Q: What does DFT (PBEsol) give for a substitutional tantalum impurity at the cobalt site in Heusler TiCo₂Al in Fm3̄m, #225 (substitution level 1/16)?
A: The density of states within about 0.4 eV of the Fermi energy is 0.694 states/eV per atom, the spin polarization near the Fermi level is 14.08 %, the total spin moment ms of the cell is 4.101 μ_B and the largest on-site spin moment is 0.536 μ_B.

Task: estimate the DFT (r2SCAN) result for the (10-10) surface of Y3RhGa3Sn2 in P-62m (6.2 Å film) (remark: doubtful).
Answer: density of states within about 0.2 eV of the Fermi energy 0.585 states/eV per atom

Q: What does DFT (PBEsol) give for Hf₆CuZn₅ in Immm, #71?
A: The ΔEf is -0.2 eV atom⁻¹.

Q: What does DFT (PBEsol) give for WMo₂Ga in P4₂/mmc, #131?
A: The computed bandgap is 0.0 eV.

Task: estimate the r2SCAN+SOC result for the (101) surface of Ag2Cu3 in P4/mmm (8.3 Å film) (remark: doubtful: it includes the strain energy of another functional's geometry).
Answer: surface energy γ 1.4 J/m²

Q: What does hybrid DFT (HSE06) give for a neutral silicon-on-cobalt antisite in Cu₂CoSiO₅ in C2/m, #12 (pure-element reservoirs, 36-atom supercell) (remark: doubtful: it includes the strain energy of another functional's geometry)?
A: The formation energy is 0.3 eV.

Q: What does PET-OMat-S (machine-learned potential) give for MgHf₅Ir₆ in Immm, #71?
A: The lowest zone-centre optic mode frequency (negative when imaginary) is 47.78 cm-1.

Q: What does MACE-MPA-0 (machine-learned potential) give for Ni3InAl2 in P4/mmm?
A: The volume is 13 A^3/atom.

Q: What does DFT (r2SCAN) give for As substituting for Se (site 1 of 2) in SrCa5Se6 in C2/m (1 in 18)?
A: The total spin moment ms of the cell is 1 μ_B.

Task: estimate the PET-OMAD-S+D3(BJ) (machine-learned potential) result for Na₃Ca₃Sb₂Bi in P6̄2m, #189.
Answer: ΔEf -0.8 eV atom⁻¹

Q: What does hybrid DFT (HSE06) give for a neutral N vacancy (site 1 of 6) in ScIn2Ga3N6 in Cm (36-atom cell, from the pure elements) (remark: doubtful: it includes the strain energy of another functional's geometry)?
A: The formation energy is 2.6 eV.

Q: What does r2SCAN+rVV10 give for a neutral vacancy on the barium sublattice in Ba₃SnN in P6₃/mmc, #194 (pure-element reservoirs, 30-atom supercell)?
A: The formation energy is 3.2 eV.

Q: What does hybrid DFT (HSE06) give for CaNb₂Ru₃ in P4/mmm, #123?
A: The density of states within about 0.4 eV of the Fermi energy is 0.339 states/eV per atom.

Q: What does DFT (PBEsol) give for YSc₂Hf₃C₅N in P1, #1?
A: The volume is 13 A^3/atom.

Task: estimate the DFT (r2SCAN) result for the (101) surface of CoCuSn4 in P4/mmm (3.6 Å film).
Answer: nearest-neighbor distance averaged over all atoms 2.693 Å, slab thickness between the outermost nuclei 1.767 Å and shortest interatomic contact 2.683 Å

Task: estimate the SOGGA result for a substitutional cobalt impurity at the titanium site in D019 Ti₃In in P6₃/mmc, #194 (substitution level 1/18).
Answer: density of states within about 0.4 eV of the Fermi energy 1.258 states/eV per atom, spin polarization near the Fermi level -0.05 %, total spin moment ms of the cell 2.204 μ_B and largest on-site spin moment 1.298 μ_B

Q: What does hybrid DFT (HSE06) give for BaCaZnP₂(100) surface in Cmc2₁, #36 (6.3 Å thin film)?
A: The ionization energy is 3.8 eV.

Q: What does GAM give for the (100) surface of Zr2TiSi2 in P4/mbm (13.6 Å film)?
A: The E_vac − EF is 3.4 eV.

Q: What does hybrid DFT (HSE06) give for a substitutional lead impurity at the bismuth site in Sr₃Pd₄Bi₂Sb₂ in P3̄m1, #164 (substitution level 1/8)?
A: The density of states within about 0.4 eV of the Fermi energy is 0.263 states/eV per atom.

Task: estimate the DFT-LDA result for the (010) surface of Y5CS5 in C2/m (8.1 Å film).
Answer: E_vac − EF 3.5 eV

Q: What does DFT-LDA give for the (11-20) surface of Ag3Cu2Al2 in R3m (7.0 Å film)?
A: The density of states within about 0.2 eV of the Fermi energy is 0.283 states/eV per atom.

Task: estimate the DFT (PBEsol) result for zirconium(IV) selenide in C2/m, #12.
Answer: Se–neighbour distance averaged over the 6 closest atoms 2.876 Å

Q: What does DFT (r2SCAN) give for a neutral vacancy on the nitrogen sublattice (site 5 of 7) in In₄Ga₃N₇ in R3m, #160 (pure-element reservoirs, 42-atom supercell)?
A: The formation energy is 1.6 eV.

Q: What does DFT (r2SCAN) give for Sc₂SnN in P6₃/mmc, #194?
A: The ΔEf is -1.4 eV atom⁻¹.